Compound & Case & Theory & Remark & ⁷¹Ga quadrupolar coupling constant C_Q [MHz] \\
\hline
amorphous InGaZnO4 (cooled at 270 K/ps) & Ga atom (bonded to 4 O at 1.80 to 1.95 Å), defect-free, quenched sample 4 & r²SCAN with semicore states & such values missed their lab check; a learned potential made the glass & 28.8 \\